Calculated properties

evGW0@r²SCAN run on As2Be2Ca (No. 164) finished: calculated band-gap energy = 1.64 eV
DFT-HSE06 run on Cd3SSeTe (No. 8) finished: formation energy = -0.70 eV per atom
WC run on RhSn2 (I4/mcm), +3% biaxial strain in the (110) plane (remark: without LO-TO splitting) finished: highest phonon wavenumber at q = 0 (without LO–TO splitting) = 195 1/cm
DFT (LDA) run on S6V2W (No. 148) finished: average DOS within approximately ±0.2 eV of the Fermi level = 0.649 states/eV per atom
MACE-MPA-0 (machine-learned potential) run on TiSiC2 (P63mc), -4.5% biaxial strain in the (10-10) plane finished: strain energy per atom = 38.00 meV/atom, mean in-plane stress σ∥ (positive = tensile) = -13.02 GPa
HSE03 run on Au2Ba3PtSb3 (No. 155) finished: volume = 31.0 Å^3/atom
DFT-r2SCAN run on ordered Hf0.5Zr0.5O2 (No. 65), +1% biaxial strain in the (100) plane finished: d_max from Hf to its first coordination shell = 2.106 Å, perpendicular strain ε⊥ along the (100) normal = -0.402 %
PET-OMat-S (machine-learned potential) run on Pd10TaV (No. 12), on the lattice of HfTaPd10 finished: min. optical phonon freq. at Γ (imag. as negative) = 62.16 1/cm
r²SCAN+rVV10 run on Sr2TeI2 (P-3m1), +2% biaxial strain in the (0001) plane finished: strain energy per atom = 3.596 meV/atom, mean in-plane stress σ∥ (positive = tensile) = 0.691 GPa
HSE06+BSE run on Ba2FHI2 (No. 115), +1.6% uniaxial strain along [110] finished: real part of the complex refractive index at 589 nm with excitonic effects = 2.252
DFT-r2SCAN run on BaGa3La2 (No. 123) finished: volumetric mass density = 5.952 g/cm^3, mean NN distance = 3.284 Å, a-axis length = 3.872 Å, cell length c = 11.62 Å, average Ba-site bond length (8 nearest neighbors) = 3.557 Å
DFT-PBEsol run on Ba2Bi2O5 (P21/c) finished: volume = 18.4 Å^3/atom
mBEEF run on SrMg2P2O8 (P-3) finished: volume = 14.4 Å^3/atom
r²SCAN+D4 run on C4CdHgN4S4 (No. 82) finished: mean electronic dielectric constant ε∞ = 3.424, n∞ (orientational average) = 1.850, optical birefringence (extraordinary minus ordinary) = -0.208; vs expt.: refractive index 1.792 (at 530 nm, along c, 300 K)
DFT-r2SCAN run on ZnScGaS3Te (P1) finished: volumetric mass density = 3.752 g/cm^3, mean NN distance = 2.363 Å, a-axis length = 5.704 Å, lattice parameter b = 5.972 Å, cell length c = 6.542 Å, average distance from S to its 3 nearest neighbors = 2.367 Å
DFT-HSE06 run on CaInO2I (C2/m) finished: calculated lowest direct band-gap energy E_dir = 3.046 eV
rVV10 run on ordered Hf0.5Zr0.5Br4 (No. 3) finished: volume = 32.1 Å^3/atom
DFT-r2SCAN run on ordered Hf0.5Zr0.5Ga (No. 38) finished: a-axis length = 3.799 Å, lattice parameter b = 3.918 Å, cell length c = 10.13 Å, volumetric mass density = 9.012 g/cm^3, mean NN distance = 2.654 Å
DFT-HSE06 run on ordered Mg0.2Cd0.8Se (No. 160), +2.4% biaxial strain in the (0001) plane, other dimensions held (remark: without LO-TO splitting) finished: highest phonon wavenumber at q = 0 (without LO–TO splitting) = 286 1/cm
PET-MAD-S 1.6+D3(BJ) (machine-learned potential) run on B2C8HgN8 (No. 164), +3% biaxial strain in the (0001) plane, other dimensions held (remark: without LO-TO splitting) finished: highest phonon wavenumber at q = 0 (without LO–TO splitting) = 2195 1/cm
WC run on Sr3S2Se (P-3m1) (remark: doubtful: it includes the strain energy of another functional's geometry) finished: formation energy = -2.17 eV per atom
DFT-r2SCAN run on GeMg2PSb3Si (No. 1) finished: volumetric mass density = 4.026 g/cm^3, mean NN distance = 2.472 Å, a-axis length = 6.183 Å, lattice parameter b = 6.298 Å, cell length c = 7.201 Å, average distance from Si to its 4 nearest neighbors = 2.504 Å
DFT (LDA) run on Ba4Cl5P (No. 71) finished: conduction-band effective mass = 0.50 m0
r²SCAN+D3(BJ)-ATM run on phenacite-type Ge3N4 finished: total (electronic + ionic) dielectric constant = 9.3; vs expt.: Ge3N4 (amorphous): static permittivity 8 (film, vapor deposited, average over growth temperatures)